Ni2Zn3 (space group R-3m, #166) by r2SCAN => interband ε2 (3 eV) 12, interband ε2 (5 eV) 7.0